We ran DFT-r2SCAN on the bcc Fe Σ3[1-10](552)/(112) ATGB (remark: r2SCAN probably overstates its magnetism) and found that its d_min(Fe-Fe) is 2.27 Å.
When the transition state in the aqueous oxidation of the Si-H bond of Si(SiH3)3-H (a cluster model of silicon) by HOCl (3 further explicit waters, etchant at 1 mol/L, one-step oxidation; at this point: Si-O forms, H-O forms, Si-H breaks, O-Cl breaks and 2 H transfers) is calculated with B3LYP-D4/C-PCM, the Si–H_LG distance (LG: leaving group) is 1.627 Å, the imaginary frequency magnitude is 740 cm^-1, the Si-O distance (forming bond) is 2.927 Å and the angle of the bond being formed to the leaving-group bond is 6 degrees.
We ran DFT-PBEsol on Ca5Si3 (calcium silicide) (I4/mcm) (r²SCAN geometry) (remark: the structure isn't fully relaxed) and found that its ballistic conductance per unit area across the (001) plane is 0.0740 ×10¹⁵ S/m², its ballistic conductance per unit area across the (100) plane is 0.0780 ×10¹⁵ S/m², its ballistic conductance per unit area across the (110) plane is 0.0812 ×10¹⁵ S/m², its ballistic conductance per unit area across the (101) plane is 0.0793 ×10¹⁵ S/m² and its ballistic conductance per unit area across the (111) plane is 0.0809 ×10¹⁵ S/m².
When a Zn atom (neighbours O at 1.97, 1.97, 1.97 and 1.99 Å; nearest metal Ga at 2.95 Å; 2.4 Å from the defect) at interstitial H (charge +1; as a hydroxyl; nearest metals Ga at 2.3 Å, Zn at 2.4 Å, Zn at 2.6 Å, In at 2.8 Å and In at 2.8 Å) in InGaZnO4 in the amorphous state is calculated with HSE06 on r2SCAN geometries (remark: such values missed their lab check; a learned potential made the glass; includes a lasting rearrangement of the glass), the C_Q(⁶⁷Zn) is 43.0 MHz and the EFG asymmetry parameter η is 0.15.
When the gas-phase reaction SiF3(NHiPr) → SiF3(NH2) + propene is calculated with CCSD(T)//PBE0-D3(BJ) (remark: not checked against measurements), the ΔH^‡(298 K), single step is 302.7 kJ mol⁻¹.
When an O atom (of a hydroxyl; neighbours Zn at 1.97 Å (which has 4 O), Ga at 2.07 Å (5 O), Ga at 2.11 Å (5 O); H at 0.978 Å; 0.98 Å from the defect) at an O vacancy holding two H (charge +2; as one H on metal and a hydroxyl; the missing O was bonded to 1 In and 3 Zn; nearest metals In at 2.0 Å, Zn at 2.1 Å, Zn at 2.3 Å, Zn at 2.8 Å and Zn at 3.1 Å) in amorphous In-Ga-Zn oxide (In:Ga:Zn = 3:1:1) is calculated with HSE06 ΔSCF on r2SCAN geometries (remark: a learned potential made the glass; without the cell's charged background, about 0.2 eV higher per unit of positive charge), the oxygen 1s core-level binding energy minus its mean value in the film without defects is 1.79 eV.
We ran r2SCAN+rVV10 on the etch step *NH + HCl(g) → Cl (held as an anion, near the surface but with no covalent bond to it) + *NH-H (HCl splitting its H-Cl bond) on TiN(111), with a full layer of NH in the places of the next N (0.93 nm² cell) and found that its ZPE correction to the adsorption energy before reaction is 0.04 eV and its zero-point energy correction to the reaction energy, from separated reactants to product is 0.14 eV.
We ran rev-vdW-DF2 on atomic carbon occupying a subsurface interstice of cobalt/silicon-terminated CoSi2(110) (1.2 C atoms/nm², lowest-energy site within 2.15 Å below the surface) and found that its lowest of three vibrational eigenfrequencies with only the C atom free to move is 309 cm^-1, its C vib. freq. (fixed host, 2nd highest of 3 modes) is 448 cm^-1 and its frozen-host frequency of the hardest of the three vibrational modes of the carbon atom is 819 cm^-1.
When a Si dangling bond (backed by two Si and one Ge) (charge 0; spin moment 1 μB; 0.8 Å into the Si0.5Ge0.5 from the interface; nearest its centre are Si at 0.0 Å, Si at 2.4 Å and Ge at 2.4 Å) in a stack of SiO2/Si0.5Ge0.5(001) system with the in-plane lattice parameter fixed to that of Si is calculated with PBEsol on HSE06 geometries (remark: atoms' shifts narrowly missed their lab check; one small model of the interface; the alloy is an ordered stand-in), the defect-induced initial-state Si 2p core-level shift for one atom 4.0 Å from the defect center is -0.02 eV, the defect-induced initial-state O 1s core-level shift for one atom 4.1 Å from the defect center is -0.03 eV, the change in Si 2p binding energy on introducing the defect (initial-state model, 2-atom average at 4.1 Å from the defect centre) is -0.01 eV and the defect-induced initial-state Si 2p core-level shift for one atom 4.2 Å from the defect center is -0.02 eV.
When the reaction WF6 → WF5* + F* (opening one of the surface's Si-N bonds) on amorphous Si3N4 film surface with NH2 and NH site densities of 4.3 and 4.3 nm⁻², respectively (in-plane cell area 1.16 nm², pressure of the gas 10 Pa) is calculated with transition-state theory on rev-vdW-DF2//r2SCAN+rVV10 (remark: this method missed its lab check on sticking probabilities; a higher saddle may lie on the way; an unconfirmed saddle; its edge-sharing tetrahedra may be unusually reactive; one patch of a glass that a learned potential made; the slab has a lower form; with estimated vibrations), the log10(k_−1/s⁻¹) for the reverse step at 250 °C is 2.2.
When the oxygen vacancy near the interface between a HfO2/SiO2 stack and Si0.75Ge0.25(001) strained to the silicon lattice (0.3 Å into the Si0.75Ge0.25 from interface 1, the upper (001) face of Si0.75Ge0.25 against SiO2, total charge 0, reaction: Si-Si + NH3 → Si-NH2 + H-Si) is calculated with DFT-r2SCAN (remark: one path at one site in one model; not checked against measurements), the EIS − E(site⁰) − E(NH3, gas) is -1.87 eV, the ΔETS vs. neutral site + NH3(g) is 1.88 eV and the energy of the final state with respect to the neutral site plus free NH3 is 0.53 eV.
We ran DD-RSH-CAM on Hf_{Sc} in ordered Sc0.125Al0.875N (Cm) (alloy with ordered site occupancies) (remark: spin-orbit coupling matters here, and is left out; less sure for a partly filled d or f shell; a lower state may be missing; a charge may not be stable; this method missed its lab check) and found that its (0/1-) CTL above the VBM is 5.99 eV and its (0/1-) CTL below the CBM is 0.03 eV.